Simulation summary

* Σ9(221)[1-10] STGB in CsCl-type NiAl with Sn substituted for Ni, 1.35 solute atoms/nm²: r2SCAN (remark: not checked against measurements; a lower structure may exist) minimum E_seg with respect to an equivalent bulk NiAl site (negative if bound) -1.95 eV